## ScNb2O6 (P2_1/c)
DFT (r2SCAN) results
energy above competing phases: 44 meV/atom
states at Fermi level: 0.18 per eV per atom